Simulation summary

Calculations on Mo(111) with adsorbed CO with detailed balance with unit sticking on optB88-vdW//rev-vdW-DF2 (remark: the same calculation in rev-vdW-DF2 missed its lab check on binding energies) yield a log10 of the desorption rate constant in s⁻¹ at 200 °C of -3.8, a log10 of the desorption rate constant in s⁻¹ at 300 °C of -0.3 and a log10 of the desorption rate constant in s⁻¹ at 400 °C of 2.1.